Computed values

We ran DFT (PBEsol) on Bi<sub>2</sub>FeMnCa (I-4m2, tetragonal) and found that its near-Fermi-level density of states (DOS, window half-width ≈ 0.2 eV) is 0.759 states/eV per atom, its spin polarisation near the Fermi level is 18.59 % and its largest single-site spin moment (m<sub>max</sub>) is 2.929 μB. When GaIn<sub>5</sub>As<sub>2</sub>P<sub>4</sub> (P1, triclinic) (-3% [010] uniaxial strain, lateral dimensions fixed) is calculated with DFT (PBEsol), the hole effective mass (harmonic mean over directions) is 0.110 m₀, the energy relative to the unstrained structure is 8.290 meV/atom and the axial stress under uniaxial loading (tensile positive) is -3.497 GPa. When HgCdTe<sub>2</sub> (Pmn2<sub>1</sub>, orthorhombic) is calculated with PET-OMat-S (machine-learned potential), the atomic volume is 36.7 Å^3/atom. We ran MACE-MPA-0 (machine-learned potential) on MoSnSe<sub>2</sub>Te<sub>2</sub> (P-6m2, hexagonal) (remark: doubtful: it includes the strain energy of another functional's geometry) and found that its ΔE<sub>f</sub> is -0.19 eV/atom. We ran DFT (PBEsol) on ZnPbSeTe (P3m1, trigonal) and found that its lowest Γ-point phonon frequency excluding acoustic modes (imaginary reported as negative) is 24.85 cm-1, its mean high-frequency relative permittivity is 9.256 and its polarization-averaged long-wavelength refractive index is 3.042. When LiGaO2 (P4/mmm) (+1.6% uniaxial strain along [001], other dimensions held) is calculated with DFT-LDA, the effective mass of electrons is 0.19 m₀. We ran GW (G₀W₀@PBE) on ZB GaAs and found that its calculated lowest direct bandgap is 1.356 eV. Experimentally, GaAs (F-43m) has a band gap of 1.42 eV (sphalerite, 298 K). We ran DFT (PBE) on In<sub>2</sub>PAs (P-4m2, tetragonal) (remark: without LO-TO splitting) and found that its highest phonon wavenumber at q = 0 (without LO–TO splitting) is 302 cm-1. We ran r²SCAN+D4 on GaIn<sub>2</sub>PSb<sub>2</sub> (P3m1, trigonal) and found that its lowest Γ-point phonon frequency excluding acoustic modes (imaginary reported as negative) is 36.66 cm-1. We ran EAM (force field) on Cu<sub>3</sub>Co<sub>3</sub>FeW (P-4m2, tetragonal) and found that its lowest Γ-point phonon frequency excluding acoustic modes (imaginary reported as negative) is 107.4 cm-1. We ran vdW-DF-C09 on CrZrHf<sub>2</sub>C<sub>4</sub> (C2/m, monoclinic) and found that its calculated electronic band gap is 0.00 eV. We ran AM05 on RbBr (Fm-3m, cubic) (lattice fixed to that of RbI) and found that its calculated lowest direct bandgap is 3.887 eV. Experiment gives unstrained RbBr (NaCl structure, Fm-3m) a band gap of 7.2 eV.